Compound, Case, Theory, Remark, Result
a shorted capacitor of tetragonal (P42/nmc) ZrO2 (100) between Ta-ended TaN(111) electrodes, "8 cation planes thick, clamped to the polar phase's lattice, pseudocubic indices, fourfold axis in the plane along the polar phase's long axis, rock-salt TaN strained to fit the film, abrupt single-domain model", PBEsol with a finer k-mesh on r²SCAN+rVV10 geometries, the same calculation in HSE06 missed its lab check; an electrode reconstructed; a band edge may be pinned at the Fermi level, mean electron SBH of the two contacts 0.35 eV; average p-type Schottky barrier height of the two interfaces 3.69 eV
"MFM capacitor at V = 0 (film: Pca21 Hf₀.₅Zr₀.₅O₂ (001), both electrodes: TiN (111) with N termination)", "8 cation planes thick, ordered alloy, rock-salt TiN strained to fit the film, abrupt single-domain model, polarization counted from cubic fluorite, with 1/2 O removed for each outermost cation at its top interface, polarized away from the top interface", PBEsol with a finer k-mesh on r²SCAN+rVV10 geometries, the same calculation in HSE06 missed its lab check, EC − EF at the interface that the polarisation points away from 2.18 eV; electron Schottky barrier height with polarization pointing toward the interface 3.93 eV; p-type Schottky barrier with polarisation pointing away from the interface 1.93 eV; p-type SBH (polarization into the interface) 0.19 eV
a shorted capacitor of wurtzite Al0.86B0.14N (0001) between W-ended WN(0001) electrodes, "8 cation planes thick, ordered alloy with zigzag chains of the rarer cation, NiAs-type WN strained to fit the film, single domain", LDA on r²SCAN+rVV10 geometries, the same calculation in HSE06 missed its lab check; the electrode is strained by up to 5.5%; an interface reacted, EC − EF at the interface that the polarisation points away from 1.93 eV; electron Schottky barrier height with polarization pointing toward the interface 2.20 eV; p-type Schottky barrier with polarisation pointing away from the interface 2.61 eV; p-type SBH (polarization into the interface) 2.33 eV
"w-Al₀.₆₇Sc₀.₃₃N(0001) capacitor (Pt(111) electrodes, shorted, V = 0)", "8 cation planes thick, ordered alloy with zigzag chains of the rarer cation, fcc Pt strained to fit the film, abrupt single-domain model, with Ti in place of the metal of the electrode's first plane at its top interface, polarized toward the top interface", HSE06 band edges on the r²SCAN+rVV10 line-up, this method missed its lab check; an electrode reconstructed, EC − EF at the interface that the polarisation points away from 2.04 eV; electron Schottky barrier height with polarization pointing toward the interface 1.19 eV; p-type Schottky barrier with polarisation pointing away from the interface 1.95 eV; p-type SBH (polarization into the interface) 2.81 eV
ferroelectric orthorhombic (Pca2_1) Hf₀.₅Zr₀.₅O₂(001) sandwiched between short-circuited Si-terminated CoSi₂(001) electrodes, "8 cation planes thick, ordered alloy, fluorite-type CoSi2 strained to fit the film, abrupt single-domain model, polarization counted from cubic fluorite, with 1/2 O removed and 1/2 F added for each outermost cation at its top interface, polarized away from the top interface", HSE06 band edges on the r²SCAN+rVV10 line-up, this method missed its lab check; the electrode is strained by up to 5.1%, EC − EF at the interface that the polarisation points away from 1.61 eV; electron Schottky barrier height with polarization pointing toward the interface 1.93 eV; p-type Schottky barrier with polarisation pointing away from the interface 4.15 eV; p-type SBH (polarization into the interface) 3.83 eV
ferroelectric t-BaTiO₃(001) (P4mm) between (001)-oriented chromium plates with no voltage across them, "17 cation planes thick, ending in BaO, bcc Cr strained to fit the film, started as one domain, polarity named as it started", r²SCAN+rVV10, "the same calculation in HSE06 missed its lab check; the film split into two opposed domains, so its polarization and field are only means; carriers spilled into the film in r2SCAN+rVV10, so barriers and fields reflect a pinned band edge, not the interface; rough, as the potential in the film isn't linear", EC − EF at the interface that the polarisation points away from -0.46 eV; electron Schottky barrier height with polarization pointing toward the interface -0.47 eV; p-type Schottky barrier with polarisation pointing away from the interface 2.61 eV; p-type SBH (polarization into the interface) 2.62 eV
a shorted capacitor of polar (Pca21) ZrO2 (001) between Mo(110) electrodes, "10 cation planes thick, bcc Mo strained to fit the film, abrupt single-domain model, polarization counted from cubic fluorite", r²SCAN+rVV10, the same calculation in HSE06 missed its lab check, EC − EF at the interface that the polarisation points away from 1.43 eV; electron Schottky barrier height with polarization pointing toward the interface 1.40 eV; p-type Schottky barrier with polarisation pointing away from the interface 2.97 eV; p-type SBH (polarization into the interface) 3.00 eV
shorted capacitor with a tetragonal BaTiO₃ (001) ferroelectric layer (P4mm) on SrRuO₃(001) with SrO termination and under Pt(001), "17 cation planes thick, ending in TiO2, cubic perovskite SrRuO3 and fcc Pt strained to fit the film, abrupt single-domain model, polarized away from the top interface, reached by spontaneous reversal from the opposite polarity", RPBE on r²SCAN+rVV10 geometries, "the same calculation in HSE06 missed its lab check; sensitive to spin; a band edge is near the Fermi level in r2SCAN+rVV10, so carriers may spill into the film", EC − EF at the interface that the polarisation points away from 0.31 eV; electron Schottky barrier height with polarization pointing toward the interface 0.07 eV; p-type Schottky barrier with polarisation pointing away from the interface 1.60 eV; p-type SBH (polarization into the interface) 1.84 eV
short-circuited Ru(0001)/Hf₀.₅Zr₀.₅O₂(111)/Ru(0001) capacitor with a polar Pca2_1 film, "6 cation planes thick, ordered alloy, hcp Ru strained to fit the film, abrupt single-domain model, polarization counted from cubic fluorite, with Sn in place of all the outermost cations at its top interface, polarized toward the top interface", HSE06 band edges on the r²SCAN+rVV10 line-up, this method missed its lab check, EC − EF at the interface that the polarisation points away from 2.26 eV; electron Schottky barrier height with polarization pointing toward the interface 2.55 eV; p-type Schottky barrier with polarisation pointing away from the interface 3.52 eV; p-type SBH (polarization into the interface) 3.23 eV
short-circuited Au(111)/ZrO₂(111)/Au(111) capacitor with the film in the ferroelectric Pca2_1 phase, "6 cation planes thick, fcc Au strained to fit the film, abrupt single-domain model, polarization counted from cubic fluorite", PBEsol on r²SCAN+rVV10 geometries, the same calculation in HSE06 missed its lab check; the electrode is strained by up to 6.8%; an electrode reconstructed, EC − EF at the interface that the polarisation points away from 1.90 eV; electron Schottky barrier height with polarization pointing toward the interface 1.62 eV; p-type Schottky barrier with polarisation pointing away from the interface 1.95 eV; p-type SBH (polarization into the interface) 2.23 eV
Pca2_1 Hf₀.₅Zr₀.₅O₂(001) ferroelectric capacitor with RuAl(110) top and bottom electrodes in short circuit, "8 cation planes thick, ordered alloy, CsCl-type RuAl strained to fit the film, abrupt single-domain model, polarization counted from cubic fluorite, with 1/2 O removed and 1/2 F added for each outermost cation at its top interface, polarized toward the top interface", TASK on r²SCAN+rVV10 geometries, the same calculation in HSE06 missed its lab check, EC − EF at the interface that the polarisation points away from 2.05 eV; electron Schottky barrier height with polarization pointing toward the interface 2.64 eV; p-type Schottky barrier with polarisation pointing away from the interface 3.30 eV; p-type SBH (polarization into the interface) 2.71 eV
wurtzite-type Al₀.₆₇Sc₀.₃₃N(0001) capacitor with Ti-terminated TiN(111) electrodes at zero bias, "8 cation planes thick, ordered alloy with zigzag chains of the rarer cation, rock-salt TiN strained to fit the film, abrupt single-domain model, with Mo in place of the metal of the electrode's first plane at its top interface, polarized toward the top interface", LDA on r²SCAN+rVV10 geometries, the same calculation in HSE06 missed its lab check; the electrode is strained by up to 5.6%, EC − EF at the interface that the polarisation points away from 0.48 eV; electron Schottky barrier height with polarization pointing toward the interface 1.35 eV; p-type Schottky barrier with polarisation pointing away from the interface 2.36 eV; p-type SBH (polarization into the interface) 1.49 eV
"MFM capacitor at V = 0 (film: Pca21 Hf₀.₅Zr₀.₅O₂ (001), both electrodes: IrO₂ (100) with O termination)", "8 cation planes thick, ordered alloy, rutile IrO2 strained to fit the film, abrupt single-domain model, polarization counted from cubic fluorite, with 1/2 O removed and 1/2 F added for each outermost cation at its top interface, polarized toward the top interface", LDA on r²SCAN+rVV10 geometries, the same calculation in HSE06 missed its lab check; an electrode reconstructed; the film became distorted at an interface, EC − EF at the interface that the polarisation points away from 3.11 eV; electron Schottky barrier height with polarization pointing toward the interface 1.50 eV; p-type Schottky barrier with polarisation pointing away from the interface 0.87 eV; p-type SBH (polarization into the interface) 2.48 eV
(0001)-oriented wurtzite Al₀.₆₇Sc₀.₃₃N sandwiched between bottom Mo(110) and top Al(111) in short circuit, "8 cation planes thick, ordered alloy with zigzag chains of the rarer cation, bcc Mo and fcc Al strained to fit the film, abrupt single-domain model, polarized toward the top interface", r²SCAN+rVV10, the same calculation in HSE06 missed its lab check, EC − EF at the interface that the polarisation points away from 1.02 eV; electron Schottky barrier height with polarization pointing toward the interface 1.10 eV; p-type Schottky barrier with polarisation pointing away from the interface 2.28 eV; p-type SBH (polarization into the interface) 2.20 eV
"metal–ferroelectric–metal stack (Pca2_1 Hf₀.₅Zr₀.₅O₂ (001) film, TaC (001) electrodes, short-circuited)", "8 cation planes thick, ordered alloy, rock-salt TaC strained to fit the film, abrupt single-domain model, polarization counted from cubic fluorite", LDA on r²SCAN+rVV10 geometries, the same calculation in HSE06 missed its lab check; the electrode is strained by up to 5.3%, EC − EF at the interface that the polarisation points away from 2.50 eV; electron Schottky barrier height with polarization pointing toward the interface 1.04 eV; p-type Schottky barrier with polarisation pointing away from the interface 1.51 eV; p-type SBH (polarization into the interface) 2.96 eV
"w-AlN(0001) capacitor (Ni(001) electrodes, shorted, V = 0)", "8 cation planes thick, fcc Ni strained to fit the film, abrupt single-domain model", LDA on r²SCAN+rVV10 geometries, the same calculation in HSE06 missed its lab check; the electrode is strained by up to 5.8%, EC − EF at the interface that the polarisation points away from 2.65 eV; electron Schottky barrier height with polarization pointing toward the interface 2.73 eV; p-type Schottky barrier with polarisation pointing away from the interface 1.67 eV; p-type SBH (polarization into the interface) 1.59 eV
short-circuited capacitor of (001)-oriented monoclinic Hf₀.₅Zr₀.₅O₂ (space group P21/c) with (110)-oriented rhodium electrodes, "8 cation planes thick, ordered alloy, clamped to the polar phase's lattice, twofold axis a along the polar phase's long axis, fcc Rh strained to fit the film, abrupt single-domain model", TASK on r²SCAN+rVV10 geometries, the same calculation in HSE06 missed its lab check, mean electron SBH of the two contacts 1.85 eV; average p-type Schottky barrier height of the two interfaces 3.29 eV
short-circuited Mo(110)/Hf₀.₅Zr₀.₅O₂(001)/Mo(110) capacitor with a polar Pca2_1 film, "8 cation planes thick, ordered alloy, bcc Mo strained to fit the film, single domain, polarization counted from cubic fluorite, with Si in place of all the outermost cations at its top interface, polarized away from the top interface", PBEsol with a finer k-mesh on r²SCAN+rVV10 geometries, the same calculation in HSE06 missed its lab check, EC − EF at the interface that the polarisation points away from 1.44 eV
"w-Al₀.₆₇Sc₀.₃₃N(0001) capacitor (Mo(110) electrodes, shorted, V = 0)", "8 cation planes thick, ordered alloy with zigzag chains of the rarer cation, bcc Mo strained to fit the film, single domain, with Y in place of all the outermost cations at its top interface, polarized away from the top interface", LDA on r²SCAN+rVV10 geometries, "the same calculation in HSE06 missed its lab check; carriers spilled into the film in r2SCAN+rVV10, so barriers and fields reflect a pinned band edge, not the interface", EC − EF at the interface that the polarisation points away from -0.48 eV; electron Schottky barrier height with polarization pointing toward the interface 1.26 eV; p-type Schottky barrier with polarisation pointing away from the interface 3.34 eV; p-type SBH (polarization into the interface) 1.60 eV
a shorted capacitor of polar (Pca21) HfO2 (001) between Mo(110) electrodes, "8 cation planes thick, bcc Mo strained to fit the film, abrupt single-domain model, polarization counted from cubic fluorite, with 1/2 H added for each outermost cation at its top interface, polarized away from the top interface", RPBE on r²SCAN+rVV10 geometries, the same calculation in HSE06 missed its lab check, EC − EF at the interface that the polarisation points away from 1.67 eV; electron Schottky barrier height with polarization pointing toward the interface 2.20 eV; p-type Schottky barrier with polarisation pointing away from the interface 2.91 eV; p-type SBH (polarization into the interface) 2.38 eV
a shorted capacitor of wurtzite Al0.67Sc0.33N (0001) on Pt(111) and under Ti(0001), "8 cation planes thick, ordered alloy with zigzag chains of the rarer cation, fcc Pt and hcp Ti strained to fit the film, single domain, polarized away from the top interface", HSE06 band edges on the r²SCAN+rVV10 line-up, this method missed its lab check; an electrode reconstructed; an interface reacted, EC − EF at the interface that the polarisation points away from 1.43 eV; electron Schottky barrier height with polarization pointing toward the interface 2.62 eV; p-type Schottky barrier with polarisation pointing away from the interface 2.98 eV; p-type SBH (polarization into the interface) 1.79 eV
short-circuited Ru(0001)/ZrO₂(111)/Ru(0001) capacitor with a polar Pca2_1 film, "6 cation planes thick, hcp Ru strained to fit the film, abrupt single-domain model, polarization counted from cubic fluorite, with 1/2 O removed and 1/2 F added for each outermost cation at its top interface, polarized toward the top interface", TASK on r²SCAN+rVV10 geometries, the same calculation in HSE06 missed its lab check, EC − EF at the interface that the polarisation points away from 1.92 eV; electron Schottky barrier height with polarization pointing toward the interface 2.08 eV; p-type Schottky barrier with polarisation pointing away from the interface 3.14 eV; p-type SBH (polarization into the interface) 2.98 eV
a shorted capacitor of polar (Pca21) ZrO2 (001) between Hf(0001) electrodes, "8 cation planes thick, hcp Hf strained to fit the film, abrupt single-domain model, polarization counted from cubic fluorite", TASK on r²SCAN+rVV10 geometries, the same calculation in HSE06 missed its lab check, EC − EF at the interface that the polarisation points away from 0.80 eV; electron Schottky barrier height with polarization pointing toward the interface 0.68 eV; p-type Schottky barrier with polarisation pointing away from the interface 4.30 eV; p-type SBH (polarization into the interface) 4.42 eV
wurtzite-type Al₀.₈₆Sc₀.₁₄N(0001) capacitor with N-terminated NbN(111) electrodes at zero bias, "8 cation planes thick, ordered alloy with zigzag chains of the rarer cation, rock-salt NbN strained to fit the film, single domain", HSE06 band edges on the r²SCAN+rVV10 line-up, this method missed its lab check; an electrode reconstructed; an interface reacted, EC − EF at the interface that the polarisation points away from 3.41 eV; electron Schottky barrier height with polarization pointing toward the interface 2.83 eV; p-type Schottky barrier with polarisation pointing away from the interface 1.16 eV; p-type SBH (polarization into the interface) 1.74 eV
wurtzite-type Al₀.₇₅Y₀.₂₅N(0001) capacitor with Zr-terminated ZrN(111) electrodes at zero bias, "8 cation planes thick, ordered alloy with zigzag chains of the rarer cation, rock-salt ZrN strained to fit the film, abrupt single-domain model", r²SCAN+rVV10, "the same calculation in HSE06 missed its lab check; carriers spilled into the film in r2SCAN+rVV10, so barriers and fields reflect a pinned band edge, not the interface", EC − EF at the interface that the polarisation points away from -0.48 eV; electron Schottky barrier height with polarization pointing toward the interface 1.30 eV; p-type Schottky barrier with polarisation pointing away from the interface 3.76 eV; p-type SBH (polarization into the interface) 1.97 eV
"MFM capacitor at V = 0 (film: Pca21 ZrO₂ (001), both electrodes: WN (0001) with N termination)", "8 cation planes thick, NiAs-type WN strained to fit the film, abrupt single-domain model, polarization counted from cubic fluorite", PBEsol in Quantum ESPRESSO on r²SCAN+rVV10 geometries, the same calculation in HSE06 missed its lab check; the electrode is strained by up to 6.8%; an electrode reconstructed, EC − EF at the interface that the polarisation points away from 0.87 eV; electron Schottky barrier height with polarization pointing toward the interface 2.88 eV; p-type SBH (polarization into the interface) 1.00 eV
a shorted capacitor of polar (Pca21) Hf0.5Zr0.5O2 (001) between Hf-ended HfN(111) electrodes, "8 cation planes thick, ordered alloy, rock-salt HfN strained to fit the film, abrupt single-domain model, polarization counted from cubic fluorite", LDA on r²SCAN+rVV10 geometries, the same calculation in HSE06 missed its lab check; the electrode is strained by up to 5.3%; the film became distorted at an interface, EC − EF at the interface that the polarisation points away from 0.76 eV; electron Schottky barrier height with polarization pointing toward the interface 0.31 eV
a shorted capacitor of polar (Pca21) Hf0.5Zr0.5O2 (001) between V(111) electrodes, "8 cation planes thick, ordered alloy, bcc V strained to fit the film, abrupt single-domain model, polarization counted from cubic fluorite", RPBE on r²SCAN+rVV10 geometries, the same calculation in HSE06 missed its lab check; an electrode reconstructed, EC − EF at the interface that the polarisation points away from 0.92 eV; electron Schottky barrier height with polarization pointing toward the interface 1.13 eV; p-type Schottky barrier with polarisation pointing away from the interface 3.23 eV; p-type SBH (polarization into the interface) 3.02 eV
"w-Al₀.₈₆Sc₀.₁₄N(0001) capacitor (Ir(111) electrodes, shorted, V = 0)", "8 cation planes thick, ordered alloy with zigzag chains of the rarer cation, fcc Ir strained to fit the film, abrupt single-domain model", LDA on r²SCAN+rVV10 geometries, the same calculation in HSE06 missed its lab check, EC − EF at the interface that the polarisation points away from 1.84 eV; electron Schottky barrier height with polarization pointing toward the interface 2.12 eV; p-type Schottky barrier with polarisation pointing away from the interface 1.52 eV; p-type SBH (polarization into the interface) 1.24 eV
a shorted capacitor of tetragonal (P4mm) BaTiO3 (001) between Pt(001) electrodes, "17 cation planes thick, ending in BaO, fcc Pt strained to fit the film, abrupt single-domain model, with La in place of all the outermost cations at its top interface, polarized away from the top interface", PBEsol with a finer k-mesh on r²SCAN+rVV10 geometries, the same calculation in HSE06 missed its lab check, EC − EF at the interface that the polarisation points away from 0.83 eV; electron Schottky barrier height with polarization pointing toward the interface 1.01 eV; p-type Schottky barrier with polarisation pointing away from the interface 1.00 eV; p-type SBH (polarization into the interface) 0.82 eV
"MFM capacitor at V = 0 (film: Pca21 Hf₀.₅Zr₀.₅O₂ (001), both electrodes: TaN (111) with Ta termination)", "8 cation planes thick, ordered alloy, rock-salt TaN strained to fit the film, abrupt single-domain model, polarization counted from cubic fluorite, with 1 O added for each outermost cation at its top interface, polarized away from the top interface", PBEsol with a finer k-mesh on r²SCAN+rVV10 geometries, the same calculation in HSE06 missed its lab check, EC − EF at the interface that the polarisation points away from 0.71 eV; electron Schottky barrier height with polarization pointing toward the interface 1.55 eV; p-type Schottky barrier with polarisation pointing away from the interface 3.35 eV; p-type SBH (polarization into the interface) 2.51 eV
short-circuited Hf/wz-Zn₀.₆₇Mg₀.₃₃O/Hf heterostructure with all layers (0001)-oriented, "8 cation planes thick, ordered alloy with zigzag chains of the rarer cation, hcp Hf strained to fit the film, single domain", LDA on r²SCAN+rVV10 geometries, "the same calculation in HSE06 missed its lab check; an interface reacted; a band edge is near the Fermi level in r2SCAN+rVV10, so carriers may spill into the film", EC − EF at the interface that the polarisation points away from -0.60 eV; electron Schottky barrier height with polarization pointing toward the interface -0.47 eV; p-type Schottky barrier with polarisation pointing away from the interface 2.26 eV; p-type SBH (polarization into the interface) 2.13 eV